DFT results

Compound, Symmetry, System, Theory, Remark, Total net spin on chlorine atoms [electrons], Total net spin on lanthanum atoms [electrons], Total net spin on oxygen atoms [electrons], Total net spin on zirconium atoms [electrons]
monoclinic ZrO2, P21/c, "Cl on O's site next to La on Zr's site, charge +1, spin 1/2, on the O site with 3 Zr at a mean 2.09 Å, about C1 symmetry", DD-PBE0 on HSE06 geometries, this charge is never the stable one, 0.15, 0.00, 0.86, -0.01